Calculated properties

Q: What does WC give for MgZnO₂ (space group Cmmm, orthorhombic) (remark: doubtful: it includes the strain energy of another functional's geometry)?
A: The ZnO–MgO mixing energy (P42/mnm endmembers as reference) is -5.347 meV per atom.